DFT results

At the DFT (PBEsol) level, the (100) surface of SrZrO3 (Pnma) (8.7 Å film) shows an ionization potential (IP) of 5.91 eV. At the optB88-vdW level, an ultrathin sheet of trigonal InAlSeTe (P3m1) (1 layer) (remark: doubtful) shows an ionization potential (IP) of 6.35 eV. According to DFT (r2SCAN), the (11-20) surface of KSrCO3F (P-6m2) (13.1 Å film) has an ionization potential (IP) of 5.74 eV. At the DFT (r2SCAN) level, the (110) surface of TiSnS4 (Imma) (12.5 Å film) shows an ionization potential (IP) of 6.30 eV.